Calculations on a surface O atom (bonded to Si, and to Hf of the adsorbate; 0.3 Å below the adsorbate-free surface's top heavy atom) beside the adsorbed product of the step O-Hf(OEt)3* → O-HfH(OEt)2* + MeCH=O (earlier: Hf(OEt)4 monomer binds at O-H and loses OEt as EtOH) on low-cristobalite SiO2 (101) facet terminated by single silanols at 4.9/nm² (coverage 0.61 × 10¹⁴ cm⁻²) with r²SCAN on r²SCAN+rVV10 geometries (remark: the product may have lower forms) yield a ground-state Bader charge of O of -1.47 e and a QTAIM charge of O in the presence of the core hole, including the hole's charge of -0.83 e.
With r²SCAN, we obtain for Ag at the Hf position in ordered Hf0.5Zr0.5O2 (Pc, monoclinic) (polar orthorhombic phase, Hf and Zr in alternate (001) planes, charge -1, atom: O with 2 Zr at 2.06 to 2.17 Å, 1 Hf at 2.09 Å and 1 Ag at 2.58 Å, 2.6 Å from the defect) a ground-state Bader charge of O of -1.31 e and a change in O Bader charge relative to the perfect crystal of 0.03 e.
With r²SCAN on r²SCAN+rVV10 geometries, we obtain for a surface O atom (bonded to 2 Hf, and to Mo of the adsorbate; 0.5 Å above the adsorbate-free surface's top heavy atom) beside reacted MoF6 (split into F4Mo (on Hf and O) and 2 × F (on Hf)) on bare monoclinic HfO2(001) (coverage 0.95 per nm²) (remark: the surface is metastable, as it has a lower form; other products may be lower; less sure, as electrons probably drifted into a level that the hole pulls down) a QTAIM charge of O in the presence of the core hole, including the hole's charge of -0.66 e.
Calculations on a surface O atom (bonded to H and Zr; accepting an H bond from O; 0.4 Å above the adsorbate-free surface's top heavy atom) beside reacted dicobalt hexacarbonyl tert-butylacetylene (rearranged) on hydroxylated monoclinic ZrO2(-111), with 4.5 bridging OH per nm² (coverage 0.75 per nm²) with r²SCAN on r²SCAN+rVV10 geometries (remark: other products may be lower) yield a ground-state Bader charge of O of -1.27 e and a QTAIM charge of O in the presence of the core hole, including the hole's charge of -0.78 e.
With r²SCAN, we obtain for the complex formed by Sn at the Ga position and C at the O position in beta-Ga2O3 (net charge -1, O and Ga sites with O–Ga bond lengths of 1.87–2.07 Å (×4) and 1.94–2.07 Å (×6) respectively) an O Bader charge (one atom, 2.2 Å from the defect center) of -1.31 e, a Ga Bader charge (one atom, 2.3 Å from the defect center) of 1.82 e, an O Bader charge (one atom, 2.3 Å from the defect center) of -1.33 e, a Ga Bader charge (one atom, 2.4 Å from the defect center) of 1.77 e, an O Bader charge (one atom, 2.4 Å from the defect center) of -1.31 e and a Ga Bader charge (one atom, 2.5 Å from the defect center) of 1.68 e.
Calculations on an O atom (bonded to Ru, and to As and Ga of the surface) of intact adsorbed RuO4 on clean (110) surface of GaAs (coverage 0.74 × 10¹⁴ cm⁻²) with r²SCAN on r²SCAN+rVV10 geometries (remark: partly dissociated, with a bond stretched by over 18%; a bond of the surface opens; less sure, as electrons probably drifted into a level that the hole pulls down) yield a QTAIM charge of O in the presence of the core hole, including the hole's charge of -0.72 e and a number of electrons gained by the adsorbate on core-hole formation from Bader analysis, which overestimates the charge transfer of 0.58.
With r²SCAN, we obtain for the complex formed by interstitial Cu and Mg at the Al position in α-Al2O3 (defect charge of 0) an O Bader charge averaged over 3 atoms located 1.8 Å from the center of the defect of -1.63 e, an O Bader charge averaged over 3 atoms located 2.7 Å from the center of the defect of -1.66 e, an O Bader charge averaged over 3 atoms located 2.8 Å from the center of the defect of -1.64 e, an Al Bader charge averaged over 3 atoms located 3.1 Å from the center of the defect of 2.52 e, an Al Bader charge (one atom, 3.3 Å from the defect center) of 2.50 e and an Al Bader charge (one atom, 3.6 Å from the defect center) of 2.52 e.